Relaxed structures from a DFT study of the gas-phase protolysis W(NH2)Br4 + NH3 → W(NH2)2Br3 + HBr

They can include metastable forms and fragments. Learned potentials proposed many of the starting structures.

A free molecule (4 Br, 2 H, 1 N and 1 W atoms, doublet), relaxed in ωB97X-D3(BJ):
8
pbc="F F F"
W 0.358 0.465 -0.182
Br -0.156 1.429 -2.313
Br 1.795 -1.226 -1.229
Br 2.109 1.093 1.329
Br -1.227 1.959 0.948
N -0.746 -0.964 0.375
H -1.589 -0.825 0.918
H -0.543 -1.931 0.154

The reactants' complex (4 Br, 5 H, 2 N and 1 W atoms, doublet), relaxed in ωB97X-D3(BJ):
12
pbc="F F F"
W -0.135 0.336 0.029
Br -1.957 -0.252 -1.528
Br -1.273 -0.916 1.825
Br 1.671 0.937 1.6
Br 1.363 0.783 -1.877
N -0.908 2.055 0.273
H -0.521 2.764 0.884
H -1.76 2.359 -0.184
N 0.779 -1.771 -0.232
H 1.457 -1.796 -0.988
H 0.044 -2.444 -0.431
H 1.239 -2.056 0.628
